In the lab, CuO (tenorite, C2/c) shows a work function of 5.3 eV. PBE+U gives the (101) facet of cupric oxide (space group P4₂/mmc) (slab thickness = 7.7 Å) a work function φ of 5.07 eV. PBE predicts that Mn₃Pd₂Au intermetallic (space group Cmmm) has a computed bandgap of 0.00 eV. LDA predicts that the (112̄0) facet of anti-CdCl2-type caesium oxide (slab thickness = 6.2 Å) has an E_vac − E_VBM of 2.69 eV. PBE0@PBE predicts that an atomically thin sheet of Ge₄TeS₃ has a computed bandgap of 2.38 eV. optB88-vdW predicts that the (100) surface of C54 TiGe2 (space group Fddd) (5.0 Å film) has a near-Fermi-level density of states (DOS, window half-width ≈ 0.2 eV) of 0.725 states/eV per atom. vdW-DF-cx predicts that the (001) facet of cobalt (space group Fm3̄m) (slab thickness = 12.1 Å) has a total magnetic moment per atom of 1.64 μB per atom. When Al2SiO5 (Pnma) is measured, the formation enthalpy is -2587.8 kJ/mol (sillimanite, 298 K). LDA predicts that sillimanite (Al₂SiO₅) (space group Pnma) (remark: doubtful: it includes the strain energy of another functional's geometry) has a ΔH_f of -3.29 eV per atom. r2SCAN gives the (112̄0) facet of MgHgSeTe (space group R3m) (slab thickness = 6.7 Å) an E_vac − E_VBM of 5.58 eV.